First-principles data

At the r2SCAN shifted to the HSE06 gap level, orthorhombic Ba₂ZrO₄ in Pbam, No. 55 shows a refractive index at 589 nm (along a) of 2.01, a refractive index at 589 nm (along b) of 2.01 and a refractive index at 589 nm (along c) of 2.06.
At the HSE06 hybrid DFT level, monoclinic Gd[B(OH)₄](SO₄)·2H₂O in P2₁/m, No. 11 shows a theoretical band gap of 7.47 eV.